First-principles data

CsYHgF6 in P312, trigonal, uniaxial strain ∥ [0001]: +2%, transverse dimensions constant | PBEsol (remark: without LO-TO splitting) | highest zone-center phonon frequency 438 cm-1
TlCdRhBr6 in P312, trigonal | rMS-RPBEl | volume 35.8 Å³/atom
MgHg2Zn3S6 in P3m1, trigonal | PBEsol (remark: doubtful) | mean electronic relative permittivity 6.838 | mean lattice thermal conductivity at 300 K 2.742 W/(m K) | lattice thermal conductivity across the c axis at 300 K 3.493 W/(m K) | lattice thermal conductivity along the c axis at 300 K 1.241 W/(m K) | mean lattice thermal conductivity at 300 K with a single isotope of each element 2.817 W/(m K) | long-wavelength refractive index (mean over directions) 2.615
PbGe2Si5 in I-42m, tetragonal | GFN1-xTB (tight binding) | volume 24.7 Å³/atom
InGaAl4Te6 in Cm, monoclinic | HSE06+D3(BJ) | bulk modulus 28 GPa
SnPtS2Se2 in Imm2, orthorhombic | r²SCAN | lowest optical phonon at the zone centre (negative if imaginary) 66.36 cm⁻¹ | mean lattice thermal conductivity at 300 K 11.69 W/(m K) | mean lattice thermal conductivity at 300 K with a single isotope of each element 11.98 W/(m K)
TiMoGeC3 in P3m1, trigonal, ε_biax = +1.6% in the (0001) plane | PET-MAD-S 1.6 (machine-learned potential) | lowest optical phonon at the zone centre (negative if imaginary) 60.55 cm⁻¹
Ti2NP in P6_3/mmc, hexagonal | PET-OMat-S (machine-learned potential) | lowest optical phonon at the zone centre (negative if imaginary) 159.7 cm⁻¹
V3Cu in Cmmm, orthorhombic | PBEsol | volume 12.5 Å³/atom
CdMn2SnO6 in R3, rhombohedral, fixed ZnMn2SnO6 cell | HSE06 | calculated band gap 1.92 eV
TiIrRhIn in I-4m2, tetragonal | r²SCAN | density of states within about 0.2 eV of the Fermi level 0.285 states/eV per atom | mean Fermi velocity 6.553 10⁵ m/s
PbSi4C5 in I-4, tetragonal | PET-OMAD-S (machine-learned potential) | formation energy 0.14 eV/atom